First-principles data

clean Mo(110) surface, reaction [C4H9S]* + MoCl5 → Cl* + [C4H9S]MoCl4* at a full inhibitor layer of butanethiol (bound by BuSH → C4H9S* + ½ H2; 5.9 per nm²), less one molecule per cell,, 1.54 nm² supercell | rev-vdW-DF2//r2SCAN+rVV10 (remark: not checked against measurements; other bonds change too) | E(adsorbed products) − E(separated reactants) -4.27 eV
surface reaction cyclo[CH(O)CHCHCHCH](ads) → Cp(ads) + O(ads) on Ru(0001) | RPBE//rev-vdW-DF2 (remark: not checked against measurements) | surface reaction energy ΔE, each adsorbate in its own cell -1.37 eV